Q: What does transition-state theory on HSE06-D3(BJ)//r²SCAN+rVV10 give for the reaction [CHO2]* + MoCl5 → Cl* + [CHO2]MoCl4 at a full inhibitor layer of HCOOH (bound by HCOOH + OH* → CHO2* + H2O; 4.1 per nm²) on amorphous SiO2 with 4.1 OH per nm² (1.45 nm² cell, gas at 10 Pa) (remark: not checked against measurements; an unconfirmed saddle; one patch of a glass that a learned potential made; the slab has a lower form; with estimated vibrations)?
A: The log10 of the site-normalised net rate (s⁻¹) at 250 °C, parallel reactions not considered is -4.2, the log10 of the site-normalised net rate (s⁻¹) at 400 °C, parallel reactions not considered is -3.4 and the log10 of the site-normalised net rate (s⁻¹) at 550 °C, parallel reactions not considered is -2.8.